DFT results

At the r²SCAN level, Ti3Mn3FePd9 (P-3m1, trigonal) (remark: the magnetic order is undecided) shows a net magnetization of 0.00 μB per atom.
According to r²SCAN, Zn3GaN3 (Cm, monoclinic) has a net magnetization of 0.00 μB per atom.
At the r²SCAN level, In3C (Pm-3m, cubic) shows a net magnetization of 0.00 μB per atom.
At the r²SCAN level, Rb2CuVO4 (P2_1/m, monoclinic) shows a net magnetization of 0.00 μB per atom.
At the r²SCAN level, Mg2NF (R-3m) shows a net magnetization of 0.00 μB per atom.
According to r2SCAN+U, Cu2SiO4 (I4_1/amd, tetragonal) has a net magnetization of 0.00 μB per atom.
At the r2SCANh level, Y2O2(O2) (C2/m, monoclinic) shows a net magnetization of 0.00 μB per atom.
At the r²SCAN level, Ti3Fe4Ge (P4/mmm) shows a net magnetization of 0.00 μB per atom.
According to r2SCAN+rVV10, Mn2Au3Sb3 (F-43m, cubic) (remark: the magnetic order is undecided) has a net magnetization of 1.21 μB per atom.
According to r2SCAN+rVV10, FrNdHgPoTe2 (Cmcm) (remark: 4f moments left out) has a net magnetization of 0.00 μB per atom.
At the r²SCAN level, AlNb3O6 (R-3c, rhombohedral) shows a net magnetization of 0.00 μB per atom.
At the r²SCAN level, Ba2AgTaO5 (Pnna, orthorhombic) shows a net magnetization of 0.00 μB per atom.
At the r²SCAN level, CaBe5P4 (R3m) shows a net magnetization of 0.00 μB per atom.
According to r²SCAN, rutile CrO2 (P4_2/mnm, tetragonal) has a net magnetization of 0.67 μB per atom. Experimentally, it has a saturation moment per atom of 0.677 μB.
According to r²SCAN, MgAl3SbO8 (R-3m) has a net magnetization of 0.00 μB per atom.
At the r²SCAN level, Nb shows a net magnetization of 0.00 μB per atom.
According to r²SCAN, La2NiN3 (Immm, orthorhombic) has a net magnetization of 0.17 μB per atom.
At the r²SCAN level, Mn2Ga6P (P222_1, orthorhombic) shows a net magnetization of 0.00 μB per atom.
At the r²SCAN level, ZrNbMoN5 (P-1) shows a net magnetization of 0.00 μB per atom.
According to r2SCAN+rVV10, La3GaP4 (R-3m, rhombohedral) has a net magnetization of 0.00 μB per atom.
According to r2SCAN+rVV10, AgBiTeSe (P3m1, trigonal) has a net magnetization of 0.00 μB per atom.
According to r²SCAN, Li2Si (I4/mmm, tetragonal) has a net magnetization of 0.00 μB per atom.
At the r²SCAN level, Ir5Bi (P21/m) shows a net magnetization of 0.00 μB per atom.
At the r2SCAN+rVV10 level, ordered BiTe0.5Se2.5 (R-3m, rhombohedral) shows a net magnetization of 0.00 μB per atom.